Crystal & Symmetry & System & Method & Result \\
\hline
NaTlO & P63mc & -0.5% biaxial strain in the (0001) plane & DFT (PBEsol) & atomic volume 20 Å3/atom \\
monoclinic ZnPb5S4Se2 & C2/m & - & SevenNet-l3i5 (machine-learned potential) & lowest zone-centre optic mode frequency (negative when imaginary) -96.28 cm⁻¹ \\
trigonal ordered In0.25Ga0.75Se0.5S0.5 & P3m1 & under an applied pressure of 4 GPa & PBE+D3(BJ) & reciprocal of the direction-averaged inverse hole effective mass 0.273 m_e \\
tetragonal Ni9Fe2Mn & P4/mmm & under biaxial strain of +1% in the (001) plane, other dimensions fixed & DFT (PBE) & theoretical band gap 0.0 eV \\